formula, space group, theory, remark, undoped Seebeck coefficient with scattering by density of states (300 K) [μV/K], undoped Seebeck coefficient with scattering by density of states (600 K) [μV/K], undoped Seebeck coefficient with scattering by density of states (900 K) [μV/K]
Zr3Ni4Bi2Sb2, I-42m, r²SCAN + SOC, "The undoped crystal's own electrons and holes change the coefficient by 10 μV/K or more up to 10¹⁸ per cm³ at 600 K and up to 10¹⁹ at 900 K, and the second set's often at heavier doping and lower temperature too. Those values, of which some even have their sign reversed, hang on the gap, and on giving electrons and holes the same relaxation time. HSE06 gives these bands a gap of 0.59 eV", -152, 49, 11